| compound | symmetry | system | functional | remark | result |
|---|---|---|---|---|---|
| SrPt2ZnMg | I-4m2 | - | optPBE-vdW | - | DOS within ~0.2 eV of EF 0.362 states/eV per atom |
| orthorhombic MnRh | Pmma | - | SevenNet-l3i5 (machine-learned potential) | not the ground state; without LO-TO splitting | ω_max(Γ) 322 cm⁻¹ |
| monoclinic InGaSTe | Pm | -1% biaxial strain in the (001) plane | PBEsol | - | softest optical mode frequency at q = 0 (negative if unstable) 37.89 cm⁻¹ |
| tetragonal PbSiS4 | I-4 | - | optB88-vdW | doubtful: it relaxed to a cell whose proportions differ from the given one's by over 8% | volume per atom 25.8 A^3/atom |